Simulation summary

Task: estimate the DFT (r2SCAN) result for spinel Y$_2$CdS$_4$ [Fd$\bar{3}$m, cubic].
Answer: largest principal effective mass of holes 1.09 m0, energy separation to the next band at the valence band maximum 0.00 eV and N$_v$*K* (holes) 4.0